Simulation summary

1T-HfS2 [P-3m1], Gd on Hf's site, in the growth that favours it most, with chemical potentials relative to the elements of -5.91 eV for Gd and -5.1 eV for Hf; r2SCAN+rVV10 with HSE06 band edges + a hydrogenic model with r2SCAN's band mass (remark: the guest's 4f shell is frozen; not checked against measurements); formation energy at the VBM for charge state 0 1.82 eV
InAlP2 [P-4m2], interstitial Ru, in the growth that favours it most, with chemical potentials relative to the elements of -0.72 eV for Ru; r2SCAN with HSE06 band edges (remark: a lower state may be missing; not checked against measurements); formation energy at the VBM for charge state +2 1.70 eV; formation energy at the VBM for charge state +1 2.33 eV; formation energy at the VBM for charge state 0 3.43 eV; formation energy at the VBM for charge state -1 5.23 eV; formation energy at the VBM for charge state -2 7.21 eV; defect formation energy E^f for a mid-gap Fermi level 3.43 eV
monoclinic GaAl₇N₈ [Cm], Pd replacing Ga (Pd_Ga), alloy with ordered site occupancies, growth conditions best suited to forming the defect, μ_Pd − μ_Pd(elemental) = -1.05 eV, μ_Ga − μ_Ga(elemental) = -0.27 eV; r2SCAN with HSE06 band edges (remark: the defect may not keep this charge in a larger cell; an unsure finite-size correction; not checked against measurements); formation energy at the VBM for charge state +3 4.62 eV
rhombohedral ZnInGaO₄ [R3m], Sr replacing In (Sr_In), Δμ_i = 0 for all elements, relative to the elemental phases; HSE06 (remark: not checked against measurements); formation energy at the VBM for charge state +1 -0.18 eV
rock-salt PbS, Al replacing Pb (Al_Pb), under the most favourable growth conditions for the dopant, Δμ_Al = -1.29 eV and Δμ_Pb = 0 eV relative to the elemental phases; r2SCAN+rVV10 with HSE06 band edges (remark: not checked against measurements); formation energy at the VBM for charge state +1 0.28 eV; defect formation energy E^f for a mid-gap Fermi level 0.68 eV
rhombohedral LaAlO3 [R-3c], C on La's site, in the growth that favours it most, with chemical potentials relative to the elements of 0 eV for C and -6.12 eV for La; r2SCAN with HSE06 band edges (remark: not checked against measurements); formation energy at the VBM for charge state +1 2.15 eV; formation energy at the VBM for charge state 0 5.35 eV; formation energy at the VBM for charge state -1 8.17 eV; formation energy at the VBM for charge state -2 12.40 eV; defect formation energy E^f for a mid-gap Fermi level 4.81 eV
tetragonal HfSiO₄ [I4₁/amd], Pd in an interstitial position (Pdᵢ), at the chemical-potential limit giving the lowest formation energy, Δμ(Pd) = 0 eV (elemental reference); r2SCAN with HSE06 band edges (remark: a lower state may be missing; not checked against measurements); formation energy at the VBM for charge state +2 -0.20 eV; formation energy at the VBM for charge state +1 2.14 eV; formation energy at the VBM for charge state 0 5.58 eV; formation energy at the VBM for charge state -1 11.56 eV; formation energy at the VBM for charge state -2 16.66 eV; formation energy at the VBM for charge state -3 23.62 eV
rhombohedral Bi₂Te₃, Ca replacing Bi (Ca_Bi), under the most favourable growth conditions for the dopant, Δμ_Ca = -3.83 eV and Δμ_Bi = -0.67 eV relative to the elemental phases; r2SCAN+rVV10 with HSE06 band edges (remark: not checked against measurements); formation energy at the VBM for charge state +1 1.55 eV; formation energy at the VBM for charge state -1 0.76 eV; defect formation energy E^f for a mid-gap Fermi level 0.34 eV
α-quartz GeO₂, Ag in an interstitial position (Agᵢ), at the chemical-potential limit giving the lowest formation energy, Δμ(Ag) = 0 eV (elemental reference); r2SCAN with HSE06 band edges + a hydrogenic model with r2SCAN's band mass (remark: a lower state may be missing; not checked against measurements); formation energy at the VBM for charge state 0 3.45 eV
cubic Ga₇AlAs₈ [F4̄3m], Sb replacing Al (Sb_Al), alloy with ordered site occupancies, growth conditions best suited to forming the defect, μ_Sb − μ_Sb(elemental) = 0 eV, μ_Al − μ_Al(elemental) = -1.25 eV; r2SCAN with HSE06 band edges (remark: not checked against measurements); formation energy at the VBM for charge state +2 0.15 eV; formation energy at the VBM for charge state +1 0.89 eV; formation energy at the VBM for charge state 0 2.11 eV; defect formation energy E^f for a mid-gap Fermi level 1.63 eV
rhombohedral AlF₃, C replacing Al (C_Al), Δμ_i = 0 for all elements, relative to the elemental phases; HSE06 (remark: not checked against measurements); formation energy at the VBM for charge state -4 48.03 eV
orthorhombic Sb₂Se₃, B replacing Se (B_Se), Wyckoff position 4c, coordinated by 5 Sb at an average distance of 3.00 Å, most favourable growth conditions, Δμ_B = -0.08 eV and Δμ_Se = -0.48 eV relative to the elemental phases; r2SCAN+rVV10 with HSE06 band edges (remark: a lower state may be missing; not checked against measurements); formation energy at the VBM for charge state -1 3.38 eV
HfZrO4 [Cmmm], Re on Hf's site, in the growth that favours it most, with chemical potentials relative to the elements of 0 eV for Re and -6.48 eV for Hf; r2SCAN with HSE06 band edges (remark: the host itself is unstable; the chemical potentials are unsure; not checked against measurements); formation energy at the VBM for charge state +3 -5.61 eV; formation energy at the VBM for charge state +2 -3.95 eV; formation energy at the VBM for charge state +1 -1.74 eV; formation energy at the VBM for charge state 0 0.73 eV; formation energy at the VBM for charge state -1 5.02 eV; formation energy at the VBM for charge state -2 9.76 eV
tetragonal GaAlSb₂ [P4̄m2], Ni replacing Ga (Ni_Ga), alloy with ordered site occupancies, growth conditions best suited to forming the defect, μ_Ni − μ_Ni(elemental) = -0.86 eV, μ_Ga − μ_Ga(elemental) = -0.41 eV; r2SCAN+rVV10 with HSE06 band edges (remark: not checked against measurements); formation energy at the VBM for charge state 0 2.09 eV; formation energy at the VBM for charge state -1 2.50 eV; formation energy at the VBM for charge state -2 3.51 eV; defect formation energy E^f for a mid-gap Fermi level 1.95 eV
cubic Mg₃CdTe₄ [P4̄3m], Si replacing Mg (Si_Mg), alloy with ordered site occupancies, growth conditions best suited to forming the defect, μ_Si − μ_Si(elemental) = 0 eV, μ_Mg − μ_Mg(elemental) = -1.9 eV; r2SCAN+rVV10 with HSE06 band edges (remark: not checked against measurements); formation energy at the VBM for charge state +2 -0.92 eV; formation energy at the VBM for charge state +1 0.29 eV; formation energy at the VBM for charge state 0 1.83 eV; formation energy at the VBM for charge state -1 4.55 eV; formation energy at the VBM for charge state -2 7.41 eV; defect formation energy E^f for a mid-gap Fermi level 1.66 eV
Si2CN4 [Aea2], La on C's site, with chemical potentials relative to the elements of -5.03 eV for La and 0 eV for C; r2SCAN with HSE06 band edges + a polaron self-interaction correction (remark: the host itself is unstable; the chemical potentials are unsure; not converged with the cell's size; not checked against measurements); formation energy at the VBM for charge state 0 5.36 eV
MgZnSe2 [P-4m2], Li on Mg's site, an ordered alloy, in the growth that favours it most, with chemical potentials relative to the elements of -2.1 eV for Li and -2.88 eV for Mg; r2SCAN+rVV10 with HSE06 band edges (remark: not checked against measurements); formation energy at the VBM for charge state +1 0.95 eV; formation energy at the VBM for charge state -1 1.61 eV; defect formation energy E^f for a mid-gap Fermi level 0.14 eV
monoclinic B₄C [Cm], Ar in an interstitial position (Arᵢ), at the chemical-potential limit giving the lowest formation energy, Δμ(Ar) = 0 eV (elemental reference); r2SCAN with HSE06 band edges (remark: a lower state may be missing; the guest may have taken a host atom's site; not checked against measurements); formation energy at the VBM for charge state +2 8.58 eV; formation energy at the VBM for charge state 0 11.77 eV; formation energy at the VBM for charge state -2 17.84 eV; defect formation energy E^f for a mid-gap Fermi level 11.77 eV
YAG (Y₃Al₅O₁₂) [Ia3̄d], Ag replacing Y (Ag_Y), under the most favourable growth conditions for the dopant, Δμ_Ag = 0 eV and Δμ_Y = -8.43 eV relative to the elemental phases; r2SCAN with HSE06 band edges (remark: not checked against measurements); formation energy at the VBM for charge state +2 1.26 eV; formation energy at the VBM for charge state +1 1.85 eV; formation energy at the VBM for charge state 0 2.88 eV; formation energy at the VBM for charge state -1 4.75 eV; formation energy at the VBM for charge state -2 7.84 eV; defect formation energy E^f for a mid-gap Fermi level 1.59 eV
monoclinic ScAl₇N₈ [Cm], Ag in an interstitial position (Agᵢ), ordered alloy, at the chemical-potential limit that minimizes the defect formation energy, μ_Ag = 0 eV referenced to the element; r2SCAN with HSE06 band edges (remark: a lower state may be missing; not converged with the cell's size; not checked against measurements); formation energy at the VBM for charge state -1 12.32 eV; formation energy at the VBM for charge state -2 17.81 eV
ZnSe, Sr replacing Zn (Sr_Zn), under the most favourable growth conditions for the dopant, Δμ_Sr = -3.01 eV and Δμ_Zn = 0 eV relative to the elemental phases; r2SCAN with HSE06 band edges (remark: not converged with the cell's size; not checked against measurements); formation energy at the VBM for charge state 0 2.02 eV; defect formation energy E^f for a mid-gap Fermi level 2.02 eV
tetragonal perovskite PbTiO₃, Rh replacing Ti (Rh_Ti), under the most favourable growth conditions for the dopant, Δμ_Rh = -0.62 eV and Δμ_Ti = -7.84 eV relative to the elemental phases; r2SCAN with HSE06 band edges (remark: a lower state may be missing; not checked against measurements); formation energy at the VBM for charge state -2 4.55 eV; formation energy at the VBM for charge state -3 7.36 eV
wurtzite BeO, Ta in an interstitial position (Taᵢ), at the chemical-potential limit giving the lowest formation energy, Δμ(Ta) = 0 eV (elemental reference); r2SCAN with HSE06 band edges (remark: a lower state may be missing; an unsure finite-size correction; the guest may have taken a host atom's site; not checked against measurements); formation energy at the VBM for charge state +4 -3.75 eV; formation energy at the VBM for charge state +3 -0.85 eV
monoclinic BiSbTe₃ [P2/m], Ru replacing Bi (Ru_Bi), alloy with ordered site occupancies, growth conditions best suited to forming the defect, μ_Ru − μ_Ru(elemental) = -0.92 eV, μ_Bi − μ_Bi(elemental) = -0.44 eV; r2SCAN+rVV10 with HSE06 band edges (remark: an unsure finite-size correction; not checked against measurements); formation energy at the VBM for charge state -1 1.77 eV; defect formation energy E^f for a mid-gap Fermi level 1.47 eV